Formula  Space group  System  Functional  Surface energy per unit area [J m⁻²]
In3Ti  I4/mmm, No. 139  (100) surface, 8.3 Å slab  PBEsol  1.15